DFT results

Ba₂SiO₄(0 1 0) (space group P2₁/m), 11.4 Å thick film by HSE12s => calculated direct gap Eg,dir 4.997 eV